DFT results

transition-state theory on HSE06-D3(BJ)//r2SCAN+rVV10 with a ωB97M-V cluster correction gives the reaction O-H* + SiH3(NSi2H6) → O-SiH2(NSi2H6)* + H2 (first ligand exchange) on α-cristobalite SiO2(101) with 4.9 single silanols per nm² (1.63 nm² cell) (remark: r2SCAN+rVV10 missed its lab check on barriers) a lg(k/s⁻¹) for passage over the barrier from the adsorbed state at 300 °C of -1.8 and a lg(k/s⁻¹) for passage over the barrier from the adsorbed state at 400 °C of 0.1. transition-state theory on rev-vdW-DF2//r2SCAN+rVV10 gives the reaction SiH3CH3(g) → SiH3* + CH3* (dissociative adsorption) at two neighbouring atoms of a step's edge (bare Si and bare Si) on Si(001)-(2×1) with SB steps lacking rebonded edge atoms and H passivation away from the reaction site (slab model with a 4.73 nm² lateral cell) (remark: r2SCAN+rVV10 missed its lab check on barriers; a spin crossing wasn't calculated; its electronic state is in doubt) a common logarithm of the rate constant in s⁻¹ for the adsorbed reactant to cross the barrier at 400 °C of 4.0 and a common logarithm of the rate constant in s⁻¹ for the adsorbed reactant to cross the barrier at 600 °C of 5.6. transition-state theory on HSE06-D3(BJ)//r2SCAN+rVV10 predicts that the reaction Si2H6(g) → SiH3* + SiH3* (dissociative adsorption; SiH3 goes to the Ge atom and SiH3 to the Si atom) at neighbouring atoms of two dimers in one row (bare Si and bare Ge) on 2×1-reconstructed Si(001), otherwise H-terminated (slab model with a 2.36 nm² lateral cell) (remark: r2SCAN+rVV10 missed its lab check on barriers) has a common logarithm of the rate constant in s⁻¹ for the adsorbed reactant to cross the barrier at 800 °C of 10.3 and a common logarithm of the rate constant in s⁻¹ for the adsorbed reactant to cross the barrier at 1000 °C of 10.5.